First-principles data

orthorhombic RhNi3Mn2Sc2 (Fmmm, No. 69) by optB86b-vdW -> calculated band gap 0.0 eV
trigonal MnZn2I6 (P-31m, No. 162) by HISS -> calculated band gap 3.2 eV
tetragonal InCuGeS4 (I-4, No. 82) by hybrid DFT (HSE06) -> calculated band gap 2.4 eV
tetragonal HgK2SiSe4 (I-42m, No. 121) by M11 -> calculated band gap 7.1 eV
tetragonal SnBe2SiP4 (I-4, No. 82) by SCAN0 -> calculated band gap 2.4 eV
Rb3As (Fm-3m) by WC -> calculated band gap 0.3 eV
FePdNi (I4mm) by hybrid DFT (HSE06) -> calculated band gap 0.0 eV
trigonal Al3PAsSb (P3m1, No. 156) by DFT (PBEsol) -> calculated band gap 0.2 eV
AuLi (P213) by hybrid DFT (HSE06) -> calculated band gap 0.0 eV
rhombohedral HfSe2 (R-3m, No. 166) by HISS -> calculated band gap 1.3 eV; vs measured: HfSe2 (1T): band gap = 1.1 eV (indirect)
tetragonal ordered Mg0.25Cd0.75O (I4/mmm, No. 139) by hybrid DFT (HSE06) -> calculated band gap 1.3 eV
inverse Heusler CoFe2Si (F-43m, No. 216), +1.5% equibiaxial strain in (001), other strain components zero by HISS -> calculated band gap 0.0 eV
CsMg2Cd2P3 (P4mm), on the lattice of CsMg2Cd2As3 by hybrid DFT (HSE06) -> calculated band gap 1.8 eV
monoclinic Nb2Ba2O7 (C2/m, No. 12), -3% [010] uniaxial strain by hybrid DFT (HSE06) -> calculated band gap 5.8 eV
trigonal SnHfSe2Te2 (P-3m1, No. 164), -3.6% [0001] uniaxial strain by HSE12s -> calculated band gap 0.0 eV
Cs2GeF2Cl4 (I4/mmm), +2% biaxial strain in the (001) plane by hybrid DFT (HSE06) -> calculated band gap 4.7 eV